formula; symmetry; method; remark; result
Cu6VWSe8; F-43m; r2SCAN + spin-orbit coupling; -; "vanadium orbital moment m_orb for S ∥ c -0.010 Bohr magnetons; tungsten orbital moment m_orb for S ∥ c -0.002 Bohr magnetons; local orbital moment on V for spin quantisation along the a axis -0.014 Bohr magnetons; local orbital moment on W for spin quantisation along the a axis -0.015 Bohr magnetons"
Fe1 Nb1 Ti3; C2/m; r2SCAN; metallic, and in good metals electrons carry most of the heat; "ratio of bulk to shear moduli (K/G) 2.82; longitudinal wave speed cL 5.48 km s⁻¹; shear sound velocity 2.69 km s⁻¹; average elastic wave velocity vm 3.02 km s⁻¹; θ_Debye 359 K; minimum lattice thermal conductivity κ_min 0.96 W m⁻¹ K⁻¹"
Ni9 Sc2 W1; P4/mmm; r2SCAN; -; bulk modulus K 189 GPa
Gd1 O6 Sr2 U1; Fm-3m; r2SCAN+U; -; formation enthalpy -3.40 eV per atom